DFT results

the third intermediate in the aqueous cleavage of the Si-Si bond of SiH-Si across the dimer of a nine-atom cage cut from Si(100) and capped with H (a cluster model of silicon) by F⁻ (3 further explicit waters, etchant at 1 mol/L, associative path; at this point: with the bond broken and a new group on the center) was studied in ωB97M-V/SMD//B3LYP-D4, where its net atomic charge of the silicon centre from intrinsic atomic orbitals equals 0.73 e and its intrinsic atomic orbital (IAO) charge of the departing silicon equals -0.41 e.
the third transition state in the aqueous cleavage of the Si-Ge bond of SiH2(GeH3)-GeH3 (a cluster model of SiGe) by F⁻ with NH4⁺ (3 further explicit waters, etchant at 1 mol/L, its parts already together, direct path with no adduct; at this point: H transfer) was studied in ωB97M-V/SMD//B3LYP-D4, where its net atomic charge of the silicon centre from intrinsic atomic orbitals equals 0.91 e and its intrinsic atomic orbital (IAO) charge of the departing germanium equals -0.16 e.
the second intermediate in the aqueous cleavage of the Si-Si bond of Si(OSiH3)(SiH3)(OH)-SiH3 (a cluster model of silicon with oxygen) by water (3 further explicit waters, in pure water, associative path; at this point: with the bond broken and a new group on the center) was studied in ωB97M-V/SMD//B3LYP-D4, where its net atomic charge of the silicon centre from intrinsic atomic orbitals equals 1.52 e and its intrinsic atomic orbital (IAO) charge of the departing silicon equals -0.22 e.
the second intermediate in the aqueous cleavage of the Si-Si bond of SiH2(OH)-Si(SiH3)2GeH3 (a cluster model of SiGe) by OH⁻ (3 further explicit waters, etchant at 1 mol/L, associative path; at this point: with the bond broken and a new group on the center) was studied in ωB97M-V/SMD//B3LYP-D4, where its net atomic charge of the silicon centre from intrinsic atomic orbitals equals 1.37 e and its intrinsic atomic orbital (IAO) charge of the departing silicon equals -0.46 e.